Simulation summary

one carbon atom introduced into the amorphous W64B20N16 structure, single supercell, most stable site, W neighbour distances 2.06, 2.08, 2.12, 2.25, 2.26 Å by r2SCAN (remark: a most stable site has a host atom moved to another place, and a lower one may have been missed; a learned potential made the glass) -> lowest of the three normal-mode frequencies of carbon in a rigid host 496 1/cm, C local vibrational mode (LVM) frequency (middle of three, fixed host) 516 1/cm, highest of the three local vibrational mode (LVM) frequencies of C in the frozen host 723 1/cm